Task: estimate the r2SCAN+rVV10 result for the ligand transfer F* + SnCl4 → Cl* + SnFCl3, which hands Cl to a top Si atom (originally bonded to 3 O and 1 F) on α-cristobalite SiO<sub>2</sub>(101) with an F coverage of 4.9 nm⁻² (lateral cell area of 1.63 nm²).
Answer: r(Cl–Si) for the newly formed bond, product 2.01 Å